| compound | case | method | remark | 0/-1 trap level above the valence band edge of 4H-SiC [eV] |
|---|---|---|---|---|
| an O vacancy with added N near the interface of SiO2 on the polar faces of 4H-SiC | 0.9 Å into the amorphous SiO2 from interface 1, the Si face, (0001), of 4H-SiC against SiO2 | HSE | one site in one model; this method missed its lab check | 1.10 |